Computed values

We ran r2SCAN meta-GGA on Al2BiSbO8 (Immm) and found that its volumetric mass density is 6.653 g/cm^3, its mean nearest-neighbour distance is 1.935 Å, its lattice parameter along the a axis is 6.187 Å, its b is 6.375 Å, its lattice parameter c is 6.488 Å and its average of the 6 shortest interatomic distances from the Al site is 1.931 Å.

We ran r2SCAN meta-GGA on VMoB2 (Cm) and found that its volumetric mass density is 7.214 g/cm^3, its mean nearest-neighbour distance is 2.042 Å, its lattice parameter along the a axis is 8.811 Å, its b is 6.051 Å, its lattice parameter c is 6.221 Å and its conventional unit-cell parameter β is 110.7 degrees.

We ran r2SCAN meta-GGA on Sr3Si2SnGe (Imm2) and found that its volumetric mass density is 4.319 g/cm^3, its mean nearest-neighbour distance is 2.848 Å, its lattice parameter along the a axis is 4.258 Å, its b is 4.855 Å, its lattice parameter c is 18.98 Å and its average of the 3 shortest interatomic distances from the Si site is 2.523 Å.

When ZrTaGa4 (P6/mmm) is calculated with r2SCAN meta-GGA, the volumetric mass density is 9.149 g/cm^3, the mean nearest-neighbour distance is 2.681 Å, the lattice parameter along the a axis is 4.438 Å, the lattice parameter c is 5.864 Å and the average of the 14 shortest interatomic distances from the Ta site is 2.909 Å.

When MnPd5Sb (P4/mmm) is calculated with GGA-PBEsol, the volumetric mass density is 10.39 g/cm^3, the mean nearest-neighbour distance is 2.661 Å, the lattice parameter along the a axis is 3.952 Å, the lattice parameter c is 7.250 Å and the mean first-shell distance at the Pd site is 2.740 Å.

When La3Mg4Y (P4/mmm) is calculated with GGA-PBEsol, the volumetric mass density is 4.319 g/cm^3, the mean nearest-neighbour distance is 3.334 Å, the lattice parameter along the a axis is 3.862 Å, the lattice parameter c is 15.54 Å and the average of the 14 shortest interatomic distances from the La site is 3.596 Å.

We ran r2SCAN+rVV10 on ZrWSnS6 (P3m1) and found that its volumetric mass density is 5.112 g/cm^3, its mean nearest-neighbour distance is 2.515 Å, its lattice parameter along the a axis is 3.535 Å, its lattice parameter c is 17.59 Å and its average of the 6 shortest interatomic distances from the W site is 2.470 Å.

When Ge5Se7 (C2/m) is calculated with GGA-PBEsol, the volumetric mass density is 5.737 g/cm^3, the mean nearest-neighbour distance is 2.584 Å, the lattice parameter along the a axis is 12.42 Å, the b is 3.739 Å, the lattice parameter c is 11.73 Å and the conventional unit-cell parameter β is 103.3 degrees.